compound & space group & system & method & remark & E_surf [J/m2] & experiment \\
\hline
(100) HfWO4 surface & Cmmm & 13.5 Å thick film & CHGNet 0.3.0 (machine-learned potential) & - & 0.71 & - \\
(100) TiVO4 surface & Cmmm & 12.8 Å thick film & r2SCAN+D3(BJ)-ATM & doubtful: it includes the strain energy of another functional's geometry & 0.40 & - \\
wurtzite GaP & P63mc & (11-20) surface, 9.6 Å film & PET-OMat-S+D3(BJ) (machine-learned potential) & - & 0.94 & GaP (F-43m): surface energy 2.6 J/m² (single crystal, (100) face, indentation bend fracture) \\
GeSiN2O & P21 & (100) surface, 4.8 Å film & DFT (PBEsol) & - & 1.68 & - \\
Hf2NiCu & Amm2 & (010) surface, 8.1 Å film & CHGNet 0.3.0 (machine-learned potential) & - & 1.38 & - \\
(0001) yttria surface & R-3c & 5.1 Å thick film & r2SCAN+rVV10 & - & 1.64 & Y2O3 (cubic, Ia-3): mean surface energy 1.66 J/m² (surface enthalpy) \\
(11-20) Si2CGe surface & P3m1 & 5.2 Å thick film & DFT-LDA & doubtful: it includes the strain energy of another functional's geometry & 0.94 & - \\
(100) MgCd2S3 surface & Pmn2_1 & 4.1 Å thick film & PET-MAD-S 1.6 (machine-learned potential) & - & 0.45 & - \\
(100) PbPd2As2 surface & P4/nmm & 6.6 Å thick film & DFT (PBE) & - & 0.54 & - \\
(010) In4GaAlN6 surface & Cm & 5.1 Å thick film & MACE-MPA-0 (machine-learned potential) & - & 1.58 & - \\
Ti2MoAl & Fm-3m & (110) surface, 4.4 Å film & PET-OMAD-S (machine-learned potential) & - & 2.09 & - \\
(11-20) In4GaAs4Sb surface & R3m & 4.3 Å thick film & LAK & doubtful: it includes the strain energy of another functional's geometry & 0.44 & - \\
(010) monoclinic zirconium dioxide surface & P2_1/c & 5.2 Å thick film & WC & doubtful: it includes the strain energy of another functional's geometry & 2.58 & ZrO2 (monoclinic, P21/c): mean surface energy 3.4 J/m² (surface enthalpy, anhydrous surface, averaged over facets, calorimetry on nanoparticles) \\
(11-20) AgAl surface & R-3m & 4.4 Å thick film & EAM (force field) & - & 1.18 & - \\
(11-20) h-tungsten(VI) oxide surface & P6/mmm & 12.4 Å thick film & AM05 & doubtful: it includes the strain energy of another functional's geometry & 1.15 & - \\
(010) InGaAl2Sb4 surface & Cm & 8.8 Å thick film & PBE+D3 & doubtful: it includes the strain energy of another functional's geometry & 0.63 & - \\
(100) SrAuSi3 surface & I4mm & 8.8 Å thick film & BLYP & doubtful: it includes the strain energy of another functional's geometry & 0.32 & - \\
(100) TiFeB2 surface & Pmn2_1 & 6.0 Å thick film & DFT (PBE) & not the ground state & 3.00 & - \\
RuCuAl2 & Cmme & (110) surface, 8.6 Å film & MACE-MPA-0 (machine-learned potential) & - & 1.59 & - \\
PtCu2 & P21/m & (010) surface, 6.7 Å film & MACE-MPA-0 (machine-learned potential) & - & 1.67 & - \\
(100) Co2ZrSi2 surface & I4/mmm & 5.6 Å thick film & DFT-LDA & doubtful: it includes the strain energy of another functional's geometry & 2.97 & - \\
In2NP & P3m1 & (11-20) surface, 3.9 Å film & LAK & doubtful: it includes the strain energy of another functional's geometry & 0.45 & - \\
(100) t-hafnia surface & - & 16.2 Å thick film & rev-vdW-DF2 & doubtful: it includes the strain energy of another functional's geometry & 1.56 & - \\
(311) fluorite-type cobalt disilicide surface & - & 8.0 Å thick film & DFT (PBEsol) & - & 2.34 & - \\
(0001) omega-phase titanium surface & - & 14.9 Å thick film & DFT (PBEsol) & - & 2.06 & Ti (phase not stated): mean surface energy 1.7 J/m² (high temperature, printed temperature unit doubtful) \\
(11-20) Al2AsSb surface & R3m & 12.7 Å thick film & DFT (PBE) & - & 0.55 & - \\
(010) B19′ NiTi surface & - & 8.0 Å thick film & DFT (PBEsol) & - & 2.39 & - \\
(010) Hf3Zr2N5 surface & Immm & 4.5 Å thick film & PET-OMAD-S (machine-learned potential) & - & 1.45 & - \\
(10-10) wurtzite cadmium selenide surface & P6_3mc & 7.6 Å thick film & PET-OMat-S (machine-learned potential) & - & 0.23 & - \\
(110) palladium surface & Fm-3m & 4.1 Å thick film & EAM (force field) & - & 1.48 & Pd (fcc, Fm-3m): mean surface energy 2.1 J/m² \\
(010) NiAsP surface & Pca2_1 & 16.7 Å thick film & DFT (PBEsol) & - & 0.98 & - \\
(100) SnSiO4 surface & Pmn2_1 & 8.9 Å thick film & PBEsol+D3(BJ) & doubtful: it includes the strain energy of another functional's geometry & 1.81 & - \\